Simulation summary

MgGa12O19 (space group R-3, #148), temperature: 300, mass of: Mg, mass: 58.7 / Boltzmann equation in r²SCAN, with Mg's mass set to 58.7 / r2SCAN Boltzmann-transport lattice thermal conductivity κ_lat at 300 K, averaged over x, y and z, with the mass of one element artificially changed: 7.37 W/(m·K) / lattice thermal conductivity along the most conductive direction at 300 K (BTE, r2SCAN, atomic mass of one element changed): 7.80 W/(m·K) / minimum over directions of the lattice thermal conductivity κl at 300 K from r2SCAN Boltzmann transport with mass substitution on one element: 7.15 W/(m·K) / lattice thermal conductivity anisotropy κ_max/κ_min at 300 K with one element's mass changed (BTE, r2SCAN): 1.09 / κ_lat (avg., isotopically pure, 300 K, r2SCAN-BTE, mass of one element modified): 7.40 W/(m·K) / mean relative phonon linewidth at 300 K (BTE, r2SCAN, one element's mass changed): 1.69 %
ReGaSi (space group P4/nmm), temperature: 300, mass of: Ga, mass: 28.0 / Boltzmann equation in r²SCAN, with Ga's mass set to 28 / r2SCAN Boltzmann-transport lattice thermal conductivity κ_lat at 300 K, averaged over x, y and z, with the mass of one element artificially changed: 17.47 W/(m·K) / lattice thermal conductivity along the most conductive direction at 300 K (BTE, r2SCAN, atomic mass of one element changed): 20.31 W/(m·K) / minimum over directions of the lattice thermal conductivity κl at 300 K from r2SCAN Boltzmann transport with mass substitution on one element: 11.79 W/(m·K) / lattice thermal conductivity anisotropy κ_max/κ_min at 300 K with one element's mass changed (BTE, r2SCAN): 1.72 / κ_lat (avg., isotopically pure, 300 K, r2SCAN-BTE, mass of one element modified): 17.70 W/(m·K) / mean relative phonon linewidth at 300 K (BTE, r2SCAN, one element's mass changed): 0.74 %
MgSc2O4 (space group Fd-3m), temperature: 300, mass of: Mg, mass: 65.4 / Boltzmann equation in r²SCAN, with Mg's mass set to 65.4 / r2SCAN Boltzmann-transport lattice thermal conductivity κ_lat at 300 K, averaged over x, y and z, with the mass of one element artificially changed: 22.00 W/(m·K) / lattice thermal conductivity along the most conductive direction at 300 K (BTE, r2SCAN, atomic mass of one element changed): 22.00 W/(m·K) / minimum over directions of the lattice thermal conductivity κl at 300 K from r2SCAN Boltzmann transport with mass substitution on one element: 22.00 W/(m·K) / lattice thermal conductivity anisotropy κ_max/κ_min at 300 K with one element's mass changed (BTE, r2SCAN): 1.00 / κ_lat (avg., isotopically pure, 300 K, r2SCAN-BTE, mass of one element modified): 22.44 W/(m·K) / mean relative phonon linewidth at 300 K (BTE, r2SCAN, one element's mass changed): 1.32 %
RbZn2InO4 (space group R-3m, #166), temperature: 300, mass of: Rb, mass: 39.1 / Boltzmann equation in r²SCAN, with Rb's mass set to 39.1 / r2SCAN Boltzmann-transport lattice thermal conductivity κ_lat at 300 K, averaged over x, y and z, with the mass of one element artificially changed: 12.77 W/(m·K) / lattice thermal conductivity along the most conductive direction at 300 K (BTE, r2SCAN, atomic mass of one element changed): 15.23 W/(m·K) / minimum over directions of the lattice thermal conductivity κl at 300 K from r2SCAN Boltzmann transport with mass substitution on one element: 7.83 W/(m·K) / lattice thermal conductivity anisotropy κ_max/κ_min at 300 K with one element's mass changed (BTE, r2SCAN): 1.94 / κ_lat (avg., isotopically pure, 300 K, r2SCAN-BTE, mass of one element modified): 13.11 W/(m·K) / mean relative phonon linewidth at 300 K (BTE, r2SCAN, one element's mass changed): 1.76 %
Sc2TeO6 (space group P42/mnm, #136), temperature: 300, mass of: Te, mass: 183.8 / Boltzmann equation in r²SCAN, with Te's mass set to 183.8 / r2SCAN Boltzmann-transport lattice thermal conductivity κ_lat at 300 K, averaged over x, y and z, with the mass of one element artificially changed: 17.51 W/(m·K) / lattice thermal conductivity along the most conductive direction at 300 K (BTE, r2SCAN, atomic mass of one element changed): 17.63 W/(m·K) / minimum over directions of the lattice thermal conductivity κl at 300 K from r2SCAN Boltzmann transport with mass substitution on one element: 17.44 W/(m·K) / lattice thermal conductivity anisotropy κ_max/κ_min at 300 K with one element's mass changed (BTE, r2SCAN): 1.01 / κ_lat (avg., isotopically pure, 300 K, r2SCAN-BTE, mass of one element modified): 17.82 W/(m·K) / mean relative phonon linewidth at 300 K (BTE, r2SCAN, one element's mass changed): 1.20 %
Rb2ZnAlAs2Br (space group I-4m2, #119), temperature: 300, mass of: Al, mass: 69.7 / Boltzmann equation in r²SCAN, with Al's mass set to 69.7 / r2SCAN Boltzmann-transport lattice thermal conductivity κ_lat at 300 K, averaged over x, y and z, with the mass of one element artificially changed: 1.41 W/(m·K) / lattice thermal conductivity along the most conductive direction at 300 K (BTE, r2SCAN, atomic mass of one element changed): 1.84 W/(m·K) / minimum over directions of the lattice thermal conductivity κl at 300 K from r2SCAN Boltzmann transport with mass substitution on one element: 0.54 W/(m·K) / lattice thermal conductivity anisotropy κ_max/κ_min at 300 K with one element's mass changed (BTE, r2SCAN): 3.43 / κ_lat (avg., isotopically pure, 300 K, r2SCAN-BTE, mass of one element modified): 1.41 W/(m·K) / mean relative phonon linewidth at 300 K (BTE, r2SCAN, one element's mass changed): 2.75 %
KIn2PTe2 (space group P-4m2), temperature: 300, mass of: K, mass: 6.9 / Boltzmann equation in r²SCAN+rVV10, with K's mass set to 6.9 / r2SCAN Boltzmann-transport lattice thermal conductivity κ_lat at 300 K, averaged over x, y and z, with the mass of one element artificially changed: 3.22 W/(m·K) / lattice thermal conductivity along the most conductive direction at 300 K (BTE, r2SCAN, atomic mass of one element changed): 4.11 W/(m·K) / minimum over directions of the lattice thermal conductivity κl at 300 K from r2SCAN Boltzmann transport with mass substitution on one element: 1.43 W/(m·K) / lattice thermal conductivity anisotropy κ_max/κ_min at 300 K with one element's mass changed (BTE, r2SCAN): 2.88 / κ_lat (avg., isotopically pure, 300 K, r2SCAN-BTE, mass of one element modified): 3.26 W/(m·K) / mean relative phonon linewidth at 300 K (BTE, r2SCAN, one element's mass changed): 2.70 %
HgZnSe2 (space group Pna21, #33), temperature: 300, mass of: Hg, mass: 65.4 / Boltzmann equation in r²SCAN, with Hg's mass set to 65.4 / r2SCAN Boltzmann-transport lattice thermal conductivity κ_lat at 300 K, averaged over x, y and z, with the mass of one element artificially changed: 1.66 W/(m·K) / lattice thermal conductivity along the most conductive direction at 300 K (BTE, r2SCAN, atomic mass of one element changed): 1.73 W/(m·K) / minimum over directions of the lattice thermal conductivity κl at 300 K from r2SCAN Boltzmann transport with mass substitution on one element: 1.53 W/(m·K) / lattice thermal conductivity anisotropy κ_max/κ_min at 300 K with one element's mass changed (BTE, r2SCAN): 1.13 / κ_lat (avg., isotopically pure, 300 K, r2SCAN-BTE, mass of one element modified): 1.67 W/(m·K) / mean relative phonon linewidth at 300 K (BTE, r2SCAN, one element's mass changed): 4.40 %
HgCd3Se4 (space group P-4m2), temperature: 300, mass of: Hg, mass: 112.4 / Boltzmann equation in r²SCAN+rVV10, with Hg's mass set to 112.4 / r2SCAN Boltzmann-transport lattice thermal conductivity κ_lat at 300 K, averaged over x, y and z, with the mass of one element artificially changed: 1.13 W/(m·K) / lattice thermal conductivity along the most conductive direction at 300 K (BTE, r2SCAN, atomic mass of one element changed): 1.16 W/(m·K) / minimum over directions of the lattice thermal conductivity κl at 300 K from r2SCAN Boltzmann transport with mass substitution on one element: 1.07 W/(m·K) / lattice thermal conductivity anisotropy κ_max/κ_min at 300 K with one element's mass changed (BTE, r2SCAN): 1.08 / κ_lat (avg., isotopically pure, 300 K, r2SCAN-BTE, mass of one element modified): 1.14 W/(m·K) / mean relative phonon linewidth at 300 K (BTE, r2SCAN, one element's mass changed): 5.67 %
Ta9Co8CuGa2Ge7 (space group I-4m2, #119), temperature: 300, mass of: Ta, mass: 65.0 / Boltzmann equation in r²SCAN, with Ta's mass set to 65 / r2SCAN Boltzmann-transport lattice thermal conductivity κ_lat at 300 K, averaged over x, y and z, with the mass of one element artificially changed: 23.07 W/(m·K) / κ_lat (avg., isotopically pure, 300 K, r2SCAN-BTE, mass of one element modified): 24.63 W/(m·K) / mean relative phonon linewidth at 300 K (BTE, r2SCAN, one element's mass changed): 0.37 % / relative weight of four-phonon processes in the scattering of heat-conducting phonons at 300 K after changing the mass of one atomic species (r2SCAN Boltzmann transport): 3.2 % / phonon mean free path at 50% cumulative lattice thermal conductivity at 300 K (BTE, r2SCAN, one element's mass changed): 50.5 nm
HgZn3Se4 (space group P-43m, #215), temperature: 300, grain: 50, mass of: Hg, mass: 65.4 / Boltzmann equation in r²SCAN+rVV10, with Hg's mass set to 65.4 / r2SCAN Boltzmann-transport lattice thermal conductivity κ_lat at 300 K, averaged over x, y and z, with the mass of one element artificially changed: 4.59 W/(m·K) / lattice thermal conductivity along the most conductive direction at 300 K (BTE, r2SCAN, atomic mass of one element changed): 4.59 W/(m·K) / minimum over directions of the lattice thermal conductivity κl at 300 K from r2SCAN Boltzmann transport with mass substitution on one element: 4.59 W/(m·K) / lattice thermal conductivity anisotropy κ_max/κ_min at 300 K with one element's mass changed (BTE, r2SCAN): 1.00 / κ_lat (avg., isotopically pure, 300 K, r2SCAN-BTE, mass of one element modified): 4.67 W/(m·K) / mean relative phonon linewidth at 300 K (BTE, r2SCAN, one element's mass changed): 2.10 %
SrBe3O4 (space group P-62c, #190), temperature: 300, mass of: Sr, mass: 16.0 / Boltzmann equation in r²SCAN, with Sr's mass set to 16 / r2SCAN Boltzmann-transport lattice thermal conductivity κ_lat at 300 K, averaged over x, y and z, with the mass of one element artificially changed: 11.82 W/(m·K) / lattice thermal conductivity along the most conductive direction at 300 K (BTE, r2SCAN, atomic mass of one element changed): 12.06 W/(m·K) / minimum over directions of the lattice thermal conductivity κl at 300 K from r2SCAN Boltzmann transport with mass substitution on one element: 11.35 W/(m·K) / lattice thermal conductivity anisotropy κ_max/κ_min at 300 K with one element's mass changed (BTE, r2SCAN): 1.06 / κ_lat (avg., isotopically pure, 300 K, r2SCAN-BTE, mass of one element modified): 11.85 W/(m·K) / mean relative phonon linewidth at 300 K (BTE, r2SCAN, one element's mass changed): 1.80 %
zinc-blende CdS (space group F-43m), temperature: 300, grain: 50, mass of: S, mass: 79.0 / Boltzmann equation in r²SCAN, with S's mass set to 79 / r2SCAN Boltzmann-transport lattice thermal conductivity κ_lat at 300 K, averaged over x, y and z, with the mass of one element artificially changed: 10.58 W/(m·K) / lattice thermal conductivity along the most conductive direction at 300 K (BTE, r2SCAN, atomic mass of one element changed): 10.58 W/(m·K) / minimum over directions of the lattice thermal conductivity κl at 300 K from r2SCAN Boltzmann transport with mass substitution on one element: 10.58 W/(m·K) / lattice thermal conductivity anisotropy κ_max/κ_min at 300 K with one element's mass changed (BTE, r2SCAN): 1.00 / κ_lat (avg., isotopically pure, 300 K, r2SCAN-BTE, mass of one element modified): 10.82 W/(m·K) / mean relative phonon linewidth at 300 K (BTE, r2SCAN, one element's mass changed): 2.50 %
NiPtSe2Br2 (space group P-3m1, #164), temperature: 300, mass of: Ni, mass: 193.2 / Boltzmann equation in r²SCAN+rVV10, with Ni's mass set to 193.2 (remark: without scattering by spins) / r2SCAN Boltzmann-transport lattice thermal conductivity κ_lat at 300 K, averaged over x, y and z, with the mass of one element artificially changed: 14.60 W/(m·K) / lattice thermal conductivity along the most conductive direction at 300 K (BTE, r2SCAN, atomic mass of one element changed): 21.62 W/(m·K) / minimum over directions of the lattice thermal conductivity κl at 300 K from r2SCAN Boltzmann transport with mass substitution on one element: 0.57 W/(m·K) / lattice thermal conductivity anisotropy κ_max/κ_min at 300 K with one element's mass changed (BTE, r2SCAN): 37.80 / κ_lat (avg., isotopically pure, 300 K, r2SCAN-BTE, mass of one element modified): 15.30 W/(m·K) / lattice thermal conductivity along the a axis at 300 K from the Boltzmann transport equation in r2SCAN with the atomic mass of one element changed: 21.62 W/(m·K)
HfSnO4 (space group Cmmm, #65), temperature: 300, mass of: Sn, mass: 28.1 / Boltzmann equation in r²SCAN, with Sn's mass set to 28.1 / r2SCAN Boltzmann-transport lattice thermal conductivity κ_lat at 300 K, averaged over x, y and z, with the mass of one element artificially changed: 35.12 W/(m·K) / lattice thermal conductivity along the most conductive direction at 300 K (BTE, r2SCAN, atomic mass of one element changed): 52.36 W/(m·K) / minimum over directions of the lattice thermal conductivity κl at 300 K from r2SCAN Boltzmann transport with mass substitution on one element: 25.33 W/(m·K) / lattice thermal conductivity anisotropy κ_max/κ_min at 300 K with one element's mass changed (BTE, r2SCAN): 2.07 / κ_lat (avg., isotopically pure, 300 K, r2SCAN-BTE, mass of one element modified): 35.58 W/(m·K) / mean relative phonon linewidth at 300 K (BTE, r2SCAN, one element's mass changed): 0.96 %
BePt2S3 (space group I-4m2, #119), temperature: 300, mass of: Pt, mass: 65.4 / Boltzmann equation in r²SCAN, with Pt's mass set to 65.4 / r2SCAN Boltzmann-transport lattice thermal conductivity κ_lat at 300 K, averaged over x, y and z, with the mass of one element artificially changed: 64.01 W/(m·K) / lattice thermal conductivity along the most conductive direction at 300 K (BTE, r2SCAN, atomic mass of one element changed): 79.28 W/(m·K) / minimum over directions of the lattice thermal conductivity κl at 300 K from r2SCAN Boltzmann transport with mass substitution on one element: 33.48 W/(m·K) / lattice thermal conductivity anisotropy κ_max/κ_min at 300 K with one element's mass changed (BTE, r2SCAN): 2.37 / κ_lat (avg., isotopically pure, 300 K, r2SCAN-BTE, mass of one element modified): 65.13 W/(m·K) / mean relative phonon linewidth at 300 K (BTE, r2SCAN, one element's mass changed): 0.29 %
MgHgZn2Se4 (space group I-42m), temperature: 300, mass of: Hg, mass: 65.4 / Boltzmann equation in r²SCAN+rVV10, with Hg's mass set to 65.4 / r2SCAN Boltzmann-transport lattice thermal conductivity κ_lat at 300 K, averaged over x, y and z, with the mass of one element artificially changed: 3.83 W/(m·K) / lattice thermal conductivity along the most conductive direction at 300 K (BTE, r2SCAN, atomic mass of one element changed): 4.15 W/(m·K) / minimum over directions of the lattice thermal conductivity κl at 300 K from r2SCAN Boltzmann transport with mass substitution on one element: 3.19 W/(m·K) / lattice thermal conductivity anisotropy κ_max/κ_min at 300 K with one element's mass changed (BTE, r2SCAN): 1.30 / κ_lat (avg., isotopically pure, 300 K, r2SCAN-BTE, mass of one element modified): 3.90 W/(m·K) / mean relative phonon linewidth at 300 K (BTE, r2SCAN, one element's mass changed): 1.86 %
Be2TeSe (space group I-42d), temperature: 300, mass of: Be, mass: 24.3 / Boltzmann equation in r²SCAN+rVV10, with Be's mass set to 24.3 / r2SCAN Boltzmann-transport lattice thermal conductivity κ_lat at 300 K, averaged over x, y and z, with the mass of one element artificially changed: 40.25 W/(m·K) / lattice thermal conductivity along the most conductive direction at 300 K (BTE, r2SCAN, atomic mass of one element changed): 40.74 W/(m·K) / minimum over directions of the lattice thermal conductivity κl at 300 K from r2SCAN Boltzmann transport with mass substitution on one element: 40.00 W/(m·K) / lattice thermal conductivity anisotropy κ_max/κ_min at 300 K with one element's mass changed (BTE, r2SCAN): 1.02 / κ_lat (avg., isotopically pure, 300 K, r2SCAN-BTE, mass of one element modified): 46.84 W/(m·K) / mean relative phonon linewidth at 300 K (BTE, r2SCAN, one element's mass changed): 0.35 %
ScRh(BO3)2 (space group R-3, #148), temperature: 300, mass of: Rh, mass: 52.0 / Boltzmann equation in r²SCAN, with Rh's mass set to 52 / r2SCAN Boltzmann-transport lattice thermal conductivity κ_lat at 300 K, averaged over x, y and z, with the mass of one element artificially changed: 28.08 W/(m·K) / lattice thermal conductivity along the most conductive direction at 300 K (BTE, r2SCAN, atomic mass of one element changed): 30.53 W/(m·K) / minimum over directions of the lattice thermal conductivity κl at 300 K from r2SCAN Boltzmann transport with mass substitution on one element: 23.17 W/(m·K) / lattice thermal conductivity anisotropy κ_max/κ_min at 300 K with one element's mass changed (BTE, r2SCAN): 1.32 / κ_lat (avg., isotopically pure, 300 K, r2SCAN-BTE, mass of one element modified): 28.30 W/(m·K) / mean relative phonon linewidth at 300 K (BTE, r2SCAN, one element's mass changed): 0.69 %
HoYO2(O2) (space group Cm, #8), temperature: 300, mass of: Ho, mass: 88.9 / Boltzmann equation in r²SCAN, with Ho's mass set to 88.9 / r2SCAN Boltzmann-transport lattice thermal conductivity κ_lat at 300 K, averaged over x, y and z, with the mass of one element artificially changed: 17.61 W/(m·K) / lattice thermal conductivity along the most conductive direction at 300 K (BTE, r2SCAN, atomic mass of one element changed): 18.92 W/(m·K) / minimum over directions of the lattice thermal conductivity κl at 300 K from r2SCAN Boltzmann transport with mass substitution on one element: 15.55 W/(m·K) / lattice thermal conductivity anisotropy κ_max/κ_min at 300 K with one element's mass changed (BTE, r2SCAN): 1.22 / κ_lat (avg., isotopically pure, 300 K, r2SCAN-BTE, mass of one element modified): 17.62 W/(m·K) / mean relative phonon linewidth at 300 K (BTE, r2SCAN, one element's mass changed): 1.22 %
stannite Cu2CdSiTe4 (space group I-42m), temperature: 300, mass of: Cd, mass: 52.0 / Boltzmann equation in r²SCAN, with Cd's mass set to 52 / r2SCAN Boltzmann-transport lattice thermal conductivity κ_lat at 300 K, averaged over x, y and z, with the mass of one element artificially changed: 5.77 W/(m·K) / lattice thermal conductivity along the most conductive direction at 300 K (BTE, r2SCAN, atomic mass of one element changed): 6.21 W/(m·K) / minimum over directions of the lattice thermal conductivity κl at 300 K from r2SCAN Boltzmann transport with mass substitution on one element: 4.89 W/(m·K) / lattice thermal conductivity anisotropy κ_max/κ_min at 300 K with one element's mass changed (BTE, r2SCAN): 1.27 / κ_lat (avg., isotopically pure, 300 K, r2SCAN-BTE, mass of one element modified): 5.87 W/(m·K) / mean relative phonon linewidth at 300 K (BTE, r2SCAN, one element's mass changed): 1.35 %
YRh(BO3)2 (space group R-3, #148), temperature: 300, mass of: Rh, mass: 27.0 / Boltzmann equation in r²SCAN, with Rh's mass set to 27 / r2SCAN Boltzmann-transport lattice thermal conductivity κ_lat at 300 K, averaged over x, y and z, with the mass of one element artificially changed: 12.89 W/(m·K) / lattice thermal conductivity along the most conductive direction at 300 K (BTE, r2SCAN, atomic mass of one element changed): 13.94 W/(m·K) / minimum over directions of the lattice thermal conductivity κl at 300 K from r2SCAN Boltzmann transport with mass substitution on one element: 10.80 W/(m·K) / lattice thermal conductivity anisotropy κ_max/κ_min at 300 K with one element's mass changed (BTE, r2SCAN): 1.29 / κ_lat (avg., isotopically pure, 300 K, r2SCAN-BTE, mass of one element modified): 12.97 W/(m·K) / mean relative phonon linewidth at 300 K (BTE, r2SCAN, one element's mass changed): 1.14 %
Y3O4Br (space group Cmcm), temperature: 300, mass of: Br, mass: 300.0 / Boltzmann equation in r²SCAN, with Br's mass set to 300 / r2SCAN Boltzmann-transport lattice thermal conductivity κ_lat at 300 K, averaged over x, y and z, with the mass of one element artificially changed: 4.26 W/(m·K) / lattice thermal conductivity along the most conductive direction at 300 K (BTE, r2SCAN, atomic mass of one element changed): 5.23 W/(m·K) / minimum over directions of the lattice thermal conductivity κl at 300 K from r2SCAN Boltzmann transport with mass substitution on one element: 3.76 W/(m·K) / lattice thermal conductivity anisotropy κ_max/κ_min at 300 K with one element's mass changed (BTE, r2SCAN): 1.39 / κ_lat (avg., isotopically pure, 300 K, r2SCAN-BTE, mass of one element modified): 4.29 W/(m·K) / mean relative phonon linewidth at 300 K (BTE, r2SCAN, one element's mass changed): 2.32 %
Ba4PdAs2 (space group I-42d, #122), temperature: 300, mass of: As, mass: 31.0 / Boltzmann equation in r²SCAN+rVV10, with As's mass set to 31 / r2SCAN Boltzmann-transport lattice thermal conductivity κ_lat at 300 K, averaged over x, y and z, with the mass of one element artificially changed: 1.23 W/(m·K) / lattice thermal conductivity along the most conductive direction at 300 K (BTE, r2SCAN, atomic mass of one element changed): 1.37 W/(m·K) / minimum over directions of the lattice thermal conductivity κl at 300 K from r2SCAN Boltzmann transport with mass substitution on one element: 1.16 W/(m·K) / lattice thermal conductivity anisotropy κ_max/κ_min at 300 K with one element's mass changed (BTE, r2SCAN): 1.19 / κ_lat (avg., isotopically pure, 300 K, r2SCAN-BTE, mass of one element modified): 1.23 W/(m·K) / mean relative phonon linewidth at 300 K (BTE, r2SCAN, one element's mass changed): 2.36 %